Calculated properties

We ran harmonic phonons in HSE06 (with PBEsol+U's Born charges) on tetragonal SrV<sub>4</sub>O<sub>9</sub> (P4/n, no. 85) and found that its mean phonon wavenumber at the HSE06 level is 405 cm⁻¹, its ZPE (HSE06) is 75.4 meV/atom, its wavenumber of the softest cell-doubling phonon with the HSE06 hybrid functional (negative when imaginary) is 40 cm⁻¹, its phonon ω<sub>max</sub> (HSE06) is 1116 cm⁻¹, its HSE06-calculated single-axis √⟨u²⟩ of Sr at T = 0 K is 0.0416 Å and its Sr mean force constant ⟨F⟩ from HSE06 is 103 N/m.